r²SCAN run on hexagonal GaN, Ga-site Mg adjacent to the Be interstitial, charge +1, Cs symmetry, local vibrational mode: the 6th highest of 8, in a phonon gap (remark: its lab check passed, but had no case like this) finished: mode frequency (harmonic) = 469 cm^-1
harmonic transition-state theory on RPBE//rev-vdW-DF2 run on the reaction Si2H6* → SiH3SiH2* + H* on Rh(111) precovered with 11.9 F per nm², 1.01 nm² cell (remark: the saddle has no imaginary mode on a rigid slab; may be too fast, as any rise to the separated fragments isn't counted; a reactant or product has no intact minimum) finished: log10 γ (reaction probability per gas-phase collision with the surface, no blocking by the layer, 300 °C) = -10.1
HSE06 on r2SCAN geometries run on amorphous In-Ga-Zn oxide (In:Ga:Zn = 10:1:1), Ga atom (bonded to 4 O; 3.66 Å from the defect) at interstitial H (charge -1; as a hydroxyl; nearest metals In at 2.5 Å, In at 2.6 Å, In at 2.7 Å, In at 2.7 Å and In at 3.0 Å) (remark: such values missed their lab check; a learned potential made the glass; it may ionize in a larger cell; metals trap two of the electrons, and in HSE06 such forms are almost never as stable as charge +1; includes a lasting rearrangement of the glass) finished: nuclear quadrupole coupling constant C_Q of ⁷¹Ga = 15.5 MHz
ωB97X-D3(BJ) run on gas-phase reaction Ta((CH3)3CN)(N(CH3)2)3 + SiH2Cl2 ⟶ Ta(SiH2ClNC(CH3)3)(N(CH3)2)3Cl, an addition finished: partial charge on the product's tantalum atom (Hirshfeld scheme) = 0.69 e, partial charge on the product's silicon atom (Hirshfeld scheme) = 0.34 e
HSE06 run on HfZrO4 [No. 7], O-site F adjacent to Hf-site W, polar orthorhombic phase, Hf and Zr in alternate (001) planes, charge +1, spin 1, on the O site with 2 Hf and 1 Zr at a mean 2.11 Å, about C1 symmetry, nucleus: O with 1 W at 2.07 Å, 2 Zr at 2.15 to 2.28 Å and 1 Hf at 2.23 Å, 2.07 Å from the atom with the most spin finished: smallest-magnitude principal value of the ¹⁷O hyperfine tensor = 0.65 MHz, ¹⁷O principal hyperfine coupling constant (middle by magnitude) = -2.60 MHz, ¹⁷O HFC principal value A_ii (greatest in magnitude) = 5.53 MHz, core contribution to the ¹⁷O Fermi contact term = 1.72 MHz
HISS run on wurtzite ZnO, Zn-site Si adjacent to an O vacancy defect, net spin moment: 1 μB for charge +3, 0 μB for charge +2 (remark: one charge is never the lowest (negative U); the pair isn't bound at some charges; this method missed its lab check) finished: (2+/3+) level relative to the valence band maximum = 1.85 eV, (2+/3+) level's depth below the conduction band minimum = 1.61 eV
PBE0-D3(BJ)/SMD//B3LYP-D4 run on the aqueous cleavage of the Si-N bond of Si(NH2)2(OH)-NHSiH3 (a cluster model of silicon nitride) by water (helped by H2SO4), 3 further explicit waters, etchant at 1 mol/L, its parts already together, associative path (remark: this method missed its lab check) finished: Gibbs free energy of the fourth transition state (H transfer) relative to the separated reactants at 25 °C = -62.8 kJ/mol, G_rel of the 4th intermediate (adduct, 25 °C, separated reactants as reference) = -58.1 kJ/mol
DD-PBE0 on HSE06 geometries run on diamond-cubic Ge [Fd-3m], interstitial Mn, at the measured lattice, charge +2, spin 5/2, about Td symmetry, nucleus: Ge with 4 Ge at 2.44 to 2.45 Å, 5.02 Å from the atom with the most spin, mean of 4 alike finished: Voronoi spin population of the atom = 0.021 electrons
r2SCAN+rVV10//rev-vdW-DF2 run on dissociation of adsorbed Al(N(CH3)2)I into adsorbed AlI and adsorbed N(CH3)2 on Al-terminated D023-ZrAl3(110) (remark: this method puts whole depositions too far uphill) finished: Δ_rE for separately adsorbed species = 0.11 eV
r2SCAN+rVV10 run on Pca2_1 Hf0.5Zr0.5O2(111) ferroelectric capacitor with Pt(111) electrodes under short-circuit boundary conditions, 6 cation planes thick, ordered alloy, fcc Pt strained to fit the film, abrupt single-domain model, polarization counted from cubic fluorite, with Al in place of all the outermost cations and 1/2 O removed for each outermost cation at its top interface, polarized toward the top interface, at the interface that the polarization points away from (remark: not checked against measurements; an electrode reconstructed) finished: surface density of contacts between the film's O and the electrode's Pt = 6.6 per nm², shortest O(film)–Pt(electrode) distance = 2.01 Å, average length of interfacial contacts between O atoms of the film and Pt atoms of the electrode = 2.11 Å, surface density of contacts between the film's Hf and the electrode's Pt = 13.3 per nm², shortest Hf(film)–Pt(electrode) distance = 3.06 Å, average length of interfacial contacts between Hf atoms of the film and Pt atoms of the electrode = 3.46 Å
HSE06 run on beta-Ga2O3, Ga-site vanadium, Ga site in a shell of 6 O, mean radius 2.00 Å, charge states +1 and 0 with net moments of 1 μB and 2 μB respectively (remark: the host also self-traps holes; such energies were too low in their lab check) finished: vertical optical emission energy, defect to valence band, charge 0 before capture = 1.37 eV, Franck-Condon photoionization energy for hole release from charge +1 = 3.37 eV
r²SCAN run on In2O3 [No. 206], bixbyite structure, uniaxial tension along [111], other stresses relaxed finished: elastic strain energy per atom under a tensile strain of 1% = 0.7 meV atom⁻¹, elastic strain energy per atom under a tensile strain of 2.5% = 4.3 meV atom⁻¹, elastic strain energy per atom under a tensile strain of 5% = 16.5 meV atom⁻¹, elastic strain energy per atom under a tensile strain of 7.5% = 35.6 meV atom⁻¹, elastic strain energy per atom under a tensile strain of 10% = 60.0 meV atom⁻¹, elastic strain energy per atom under a tensile strain of 12.5% = 87.7 meV atom⁻¹